compound	symmetry	method	remark	result
Th3NpN6	R-3	r2SCAN	-	volume 17 Å³ per atom
SnIr8La3	No. 160	r2SCAN	-	formation energy -0.5 eV per atom
U2Pa2Se7	No. 44	r2SCAN	-	formation energy -1.7 eV per atom
C11H16O2	P21	r2SCAN+rVV10	-	nearest neighbours (C–H) 1.09 Å; nearest neighbours (C–O) 1.22 Å
Sn2CaTe4	No. 63	r2SCAN+rVV10	-	wavelength (dip in reflectance) 520 nm; reflectance (dip in reflectance) 46 %
ZrEuSe3	No. 62	r2SCAN	-	electrons per atom (filled shells, Eu 5d) 1.4; electrons per atom (filled shells, Eu 4f) 6.9; band centre from the Fermi level (filled shells, Eu 4f) -0.17 eV; electrons per atom (filled shells, Zr 4d) 2.6; electrons per atom (filled shells, Se 4p) 4.6; band centre from the Fermi level (filled shells, Se 4p) -3.30 eV
LZC (Li2ZrCl6)	No. 163	r2SCAN+rVV10	-	mean Bader basin volume (Li) 3.6 Å³; mean Bader basin volume (Zr) 11.5 Å³; mean Bader basin volume (Cl) 30.3 Å³
WFeCo2	P4/mmm	r2SCAN	-	site moments (W) -0.40 μB; site moments (Fe) 2.20 μB; site moments (Co) 0.24 μB
Am2Be2SiO7	No. 113	r2SCAN	-	distance to the next valence band of its spin 0.00 eV
Mo5Nb7	No. 65	r2SCAN	-	bulk modulus 213 GPa
Mo3Ca2As3	No. 187	r2SCAN	-	volume 21 Å³ per atom
zinc monoantimonide (ZnSb)	No. 2	r2SCAN+rVV10	-	interband ε2 (3 eV) 19; interband ε2 (5 eV) 7.7
CrPbIO6	No. 149	r2SCAN	-	mean Bader charge (Pb) 1.58 e; mean Bader charge (Cr) 1.88 e; mean Bader charge (I) 3.55 e; mean Bader charge (O) -1.17 e
SrLaMnNbO6	Pc	r2SCAN+U	-	largest spin moment within a sphere 4.21 μB; best other order less best altermagnet -2.4 meV per magnetic atom
AlGaIrCa	No. 36	r2SCAN	-	states at the Fermi level per eV per atom of its element (Ca 3d) 0.32; states at the Fermi level per eV per atom of its element (Ir 5d) 0.42; states at the Fermi level per eV per atom of its element (Ga 4s) 0.048; states at the Fermi level per eV per atom of its element (Ga 4p) 0.43; states at the Fermi level per eV per atom of its element (Al 3p) 0.43
GaZn2La3	No. 123	r2SCAN	-	wavelength (dip in reflectance) 620 nm; reflectance (dip in reflectance) 59 %
Al3FeZr	No. 62	r2SCAN	-	field gradient Vzz (Zr) 7.46 ×10²¹ V/m²; field gradient's asymmetry (Zr) 0.06; quadrupole coupling size (Zr) 31.8 MHz; highest NQR line (Zr) 9.52 MHz; field gradient Vzz (Fe) 0.82 ×10²¹ V/m²; field gradient's asymmetry (Fe) 0.19
Y2AgC	R-3m	r2SCAN	-	net magnetic moment 0.2 μB per atom
Pd8NiMo2	No. 12	r2SCAN	-	net magnetic moment 0.0 μB per atom
GaCrRu2	No. 225	r2SCAN	-	formation energy -0.2 eV per atom
Pt2Y3	No. 127	r2SCAN	-	volume 24 Å³ per atom
VSrO3Cl	No. 62	r2SCAN	-	mean electron effective mass 3.60 electron masses
Ir3Rh3Ti2	No. 47	r2SCAN	-	plasma frequency 5.76 eV; rms Fermi velocity 5.04 ×10⁵ m/s; resistivity times mean free path 8.22 ×10⁻¹⁶ Ω m²; lowest plasma frequency 5.62 eV; highest plasma frequency 5.92 eV; resistivity times mean free path along best axis 7.93 ×10⁻¹⁶ Ω m²
Pt3PdNi3	No. 148	r2SCAN	-	net magnetic moment 0.6 μB per atom
Ca2SrAsCl3	No. 123	r2SCAN+rVV10	-	formation energy -2.4 eV per atom
ZnAuF6	P21/c	r2SCAN shifted to the HSE06 gap	-	theoretical onset above band gap 0.19 eV; onset of direct absorption at 10 per μm 2.41 eV; direct absorption at 589 nm 0.00 per μm; efficiency of an ideal solar cell 0.5 μm thick by direct absorption 14.7 %
DyPr2Tl3Te6	No. 12	r2SCAN+rVV10 shifted to the HSE06 gap	4f levels left out	theoretical onset above band gap 1.22 eV; onset of direct absorption at 10 per μm 2.71 eV; direct absorption at 589 nm 0.20 per μm; efficiency of an ideal solar cell 0.5 μm thick by direct absorption 6.7 %
Sn4AuCo2	No. 166	r2SCAN	-	formation energy 0.0 eV per atom
YRu2Zn2B	P4/mmm	r2SCAN	-	mean Bader charge (Y) 1.80 e; mean Bader charge (Ru) -0.48 e; mean Bader charge (Zn) -0.16 e; mean Bader charge (B) -0.51 e
La2(C4O4)(SO4)2·4H2O	No. 14	r2SCAN+rVV10	-	distance to the next valence band 0.00 eV
PuLaH2Cl4	No. 187	r2SCAN+rVV10	-	mean Bader basin volume (La) 19.2 Å³; mean Bader basin volume (Pu) 19.3 Å³; mean Bader basin volume (H) 7.6 Å³; mean Bader basin volume (Cl) 30.0 Å³
CuLaAsO	No. 129	r2SCAN	-	absorption of a small sphere in water (400 to 700 nm) 5.6 μm²/μm³; absorption of a small sphere in water (700 to 1350 nm) 15 μm²/μm³